We ran r²SCAN on Zn2Fe2Ir2O9 (P-3c1) and found that its largest on-site spin moment is 3.980 μB.